First-principles data

[r2SCAN] O vacancy near the SiO2/4H-SiC interface on the polar basal-plane faces, 1.7 Å into the amorphous SiO2 from interface 2, the C face, (000-1), of 4H-SiC against SiO2, at a site bonded to 2 Si (remark: one site in one model; one charge is only metastable; the same calculation in HSE06 missed its lab check): position of the -1/-2 charge transition level relative to the valence-band maximum of 4H-SiC = 3.02 eV